According to r2SCAN+D3(BJ), VP2O6F2 in P-3 has an E_form of -2.60 eV/atom.

At the MS1 level, CrTi2SiC4 in P3m1 (remark: doubtful: it includes the strain energy of another functional's geometry) shows an E_form of 0.03 eV/atom.

According to r2SCAN meta-GGA, SnGe3 in I-42d has an E_form of 0.03 eV/atom.

At the r2SCAN meta-GGA level, AlNiTa6 in Pm-3 shows an E_form of -0.09 eV/atom.

According to GGA-PBEsol, TaKN2 in Fd-3m has an E_form of -0.83 eV/atom.

According to r2SCAN meta-GGA, SnSrSe2 in P4/mmm has an E_form of -1.39 eV/atom.

According to WC, Pd3HfTe2Se6 in P1 (remark: doubtful: it includes the strain energy of another functional's geometry) has an E_form of -0.49 eV/atom.

At the r2SCAN+rVV10 level, Bi3SbTe6 in R-3m (R-3m order with 0% unlike pairs) shows an E_form of -0.23 eV/atom.

At the rev-vdW-DF2 level, HgCu2GeSeTe3 in Cm (remark: doubtful: it includes the strain energy of another functional's geometry) shows an E_form of -0.10 eV/atom.

At the SevenNet-0 (machine-learned potential) level, TiZrO4 in Pmmm shows an E_form of -3.14 eV/atom. When TiZrO4 (Pbcn) is measured, the formation enthalpy is -2024.1 kJ/mol (298 K).

According to PET-OMAD-S+D3(BJ) (machine-learned potential), Cd3HgSeTe3 in Cm has an E_form of -0.25 eV/atom.

At the GGA-PBEsol level, WSiO4 in Pmmm (Pmm2 order with 50% unlike pairs) shows an E_form of -2.22 eV/atom.

According to HSE06 hybrid DFT, MoRb2OCl5 in I4mm has an E_form of -1.69 eV/atom.

At the rVV10 level, NbZr2HfTe8 in P2/m shows an E_form of -0.68 eV/atom.

According to HSE06 hybrid DFT, PdSrAs2O6 in R3m (remark: doubtful: it includes the strain energy of another functional's geometry) has an E_form of -1.20 eV/atom.

According to GGA-PBEsol, Pb3Pd2Hf3 in P-62m has an E_form of -0.30 eV/atom.

According to HSE06 hybrid DFT, Hg2Ag4SiGeSe4Te4 in C2 has an E_form of -0.27 eV/atom.

At the PBEsol+D3 level, SrLa2PbO6 in R-3 shows an E_form of -2.65 eV/atom.

According to HSE06 hybrid DFT, In2NiIr2Ti3Si in Amm2 (Pm order with 55% unlike pairs) (remark: doubtful: it includes the strain energy of another functional's geometry) has an E_form of -0.71 eV/atom.

At the MACE-MPA-0 (machine-learned potential) level, KNaNb2O6 in Cm (remark: doubtful) shows an E_form of -2.59 eV/atom.

According to TM, YCa2Te3 in P-3m1 has an E_form of -1.60 eV/atom.

According to MACE-MPA-0 (machine-learned potential), FeCr3Mo2 in R-3m has an E_form of 0.08 eV/atom.

According to GGA-PBEsol, Mg3Be2SSe4 in I-4m2 has an E_form of -1.02 eV/atom.

At the GGA-PBEsol level, TiNi2Si6 in Immm shows an E_form of -0.36 eV/atom.

At the MACE-MPA-0 (machine-learned potential) level, TaMo2BC in Pmc21 shows an E_form of -0.09 eV/atom.

At the PET-OMat-S (machine-learned potential) level, AlPd5 in P4/mmm shows an E_form of -0.40 eV/atom.

At the HSE06 hybrid DFT level, Nb2HfSi3Ge3 in C2 shows an E_form of -0.49 eV/atom.

At the DFT-LDA level, Ag3AsSe4 in P-43m shows an E_form of 0.03 eV/atom.

According to rSCAN, CuNiLaSi2 in P4/nmm (remark: doubtful: it includes the strain energy of another functional's geometry) has an E_form of -0.70 eV/atom.

At the GGA-PBEsol level, RuCoP2 in P21/m shows an E_form of -0.66 eV/atom.

According to r2SCAN meta-GGA, AuCoNi2Se8 in C2/m has an E_form of -0.22 eV/atom.

At the r2SCAN meta-GGA level, Al3Rh2 in P-3m1 shows an E_form of -0.89 eV/atom.